Computed values

LiBaSb [P4/nmm, No. 129] by DFT (r2SCAN) → net magnetic moment 0.00 μB per atom
PrPdSn [P-62m, No. 189] by DFT (r2SCAN) (remark: 4f moments left out) → net magnetic moment 0.00 μB per atom
ErV2Al20 [Fd-3m] by DFT (r2SCAN) (remark: 4f moments left out) → net magnetic moment 0.00 μB per atom
ScIn7N8 [Cm, No. 8] by DFT (r2SCAN) → net magnetic moment 0.00 μB per atom
Hf8Zr7ReO32 [P1, No. 1] by DFT (r2SCAN) (remark: the magnetic order is undecided) → net magnetic moment 0.06 μB per atom
La3GaO6 [Cmc21, No. 36] by DFT (r2SCAN) → net magnetic moment 0.00 μB per atom
Ba7Cu24ZnO32 [Fmm2] by DFT-PBEsol (remark: the magnetic order is undecided) → net magnetic moment 0.00 μB per atom
Sr2LaTa3O11 [Immm, No. 71] by DFT (r2SCAN) → net magnetic moment 0.00 μB per atom
Ni3Mo2O8(TeO3) [C2/m, No. 12] by r²SCAN+U → net magnetic moment 0.00 μB per atom
HfRh2Sn2 [I4/mmm, No. 139] by DFT (r2SCAN) → net magnetic moment 0.00 μB per atom
Hf2Al3C4 [P63/mmc, No. 194] by DFT (LDA) → net magnetic moment 0.00 μB per atom
lithia (Li2O) [P42/mnm, No. 136] by DFT (r2SCAN) → net magnetic moment 0.00 μB per atom
Co3Pt4 [I4/mmm, No. 139] by DFT (r2SCAN) → net magnetic moment 1.05 μB per atom
BaAu3Ga2 [Cmcm] by DFT (r2SCAN) → net magnetic moment 0.00 μB per atom
nickel niobate (NiNb2O6) [P42/mnm, No. 136] by r²SCAN+U → net magnetic moment 0.00 μB per atom
TiS [P-6m2] by DFT (r2SCAN) → net magnetic moment 0.00 μB per atom